- ordered Sc0.6Al0.3In0.1N (space group Amm2): r2SCAN meta-GGA (remark: doubtful: the cell and its end members may not have kept one structure) energy of mixing ΔE_mix (reference states: Sc3In2N5 and Sc3Al2N5, both in space group I4/mmm) 13.62 meV per atom
- Sc3AlInN5 (space group Cmcm): revPBE (remark: doubtful: it includes the strain energy of another functional's geometry) energy of mixing ΔE_mix (reference states: Sc3In2N5 and Sc3Al2N5, both in space group I4/mmm) 11.62 meV per atom